Calculated properties

Calculations on rhombohedral Li$_{2}$Ni$_{31}$O$_{32}$ (space group R$\bar{3}$m, #166) with r2SCAN+U yield a net spin moment of 0.03 Bohr magnetons per atom.
With DFT (r2SCAN), we obtain for K2Pd3SnSe6 (space group R-3m) a net spin moment of 0.00 Bohr magnetons per atom.
Calculations on rhombohedral neodymium gallate (space group R$\bar{3}$c, #167) with DFT (r2SCAN) (remark: 4f moments left out) yield a net spin moment of 0.00 Bohr magnetons per atom.
Calculations on monoclinic Ba$_{4}$WN$_{4}$ (space group C2/c, #15) with DFT (r2SCAN) yield a net spin moment of 0.00 Bohr magnetons per atom.
Calculations on tetragonal silver tetrabromoaluminate (space group I$\bar{4}$, #82) with r2SCAN+rVV10 yield a net spin moment of 0.00 Bohr magnetons per atom.
Calculations on trigonal Bi$_{2}$ScZr$_{4}$N$_{4}$ (space group P$\bar{3}$m1, #164) with DFT (r2SCAN) yield a net spin moment of 0.00 Bohr magnetons per atom.
With r2SCAN+rVV10, we obtain for tetragonal BeGeSb$_{2}$ (space group I$\bar{4}$2d, #122) a net spin moment of 0.00 Bohr magnetons per atom.
Calculations on rhombohedral Hg$_{2}$Pt$_{3}$S$_{8}$ (space group R$\bar{3}$m, #166) with DFT (r2SCAN) yield a net spin moment of 0.00 Bohr magnetons per atom.
With r2SCAN+rVV10, we obtain for LiCaAs (space group Pnma) a net spin moment of 0.00 Bohr magnetons per atom.
Calculations on tetragonal CaAg$_{2}$V$_{4}$O$_{12}$ (space group P4/nbm, #125) with r2SCANh yield a net spin moment of 0.00 Bohr magnetons per atom.
Calculations on YAgO2 (space group I41/amd) with DFT (r2SCAN) yield a net spin moment of 0.00 Bohr magnetons per atom.
Calculations on Cs2SiSe3 (space group C2/m) with DFT-PBEsol yield a net spin moment of 0.00 Bohr magnetons per atom.
With DFT (r2SCAN), we obtain for rhombohedral GaTaN$_{2}$ (space group R3m, #160) a net spin moment of 0.00 Bohr magnetons per atom.
With HSEsol, we obtain for Be6Ga8AlSi6B3N24 (space group P1) a net spin moment of 0.00 Bohr magnetons per atom.
With DFT (r2SCAN), we obtain for orthorhombic ScMoAl (space group Pnma, #62) a net spin moment of 0.00 Bohr magnetons per atom.
With r2SCAN+U, we obtain for rhombohedral CoAl$_{3}$O$_{6}$ (space group R3, #146) a net spin moment of 0.00 Bohr magnetons per atom.
Calculations on NaBC (space group Cmce) with DFT (r2SCAN) yield a net spin moment of 0.00 Bohr magnetons per atom.
Calculations on Sc2(NH2)F5 (space group C2) with DFT (r2SCAN) yield a net spin moment of 0.00 Bohr magnetons per atom.
With hybrid DFT (HSE06), we obtain for cubic SrLa$_{2}$O$_{4}$ (space group Fd$\bar{3}$m, #227) a net spin moment of 0.00 Bohr magnetons per atom.
Calculations on rhombohedral BaBeO$_{2}$ (space group R$\bar{3}$c, #167) with HSEsol yield a net spin moment of 0.00 Bohr magnetons per atom.
Calculations on orthorhombic zinc uranate (space group Imma, #74) with DFT (r2SCAN) yield a net spin moment of 0.00 Bohr magnetons per atom.
Calculations on rhombohedral selenium trioxide (space group R$\bar{3}$c, #167) with r2SCAN+rVV10 yield a net spin moment of 0.00 Bohr magnetons per atom.
With DFT (r2SCAN), we obtain for cubic perovskite AgMgF$_{3}$ a net spin moment of 0.00 Bohr magnetons per atom.
With r2SCAN+rVV10, we obtain for hexagonal ZrBe$_{2}$ (space group P6/mmm, #191) a net spin moment of 0.00 Bohr magnetons per atom.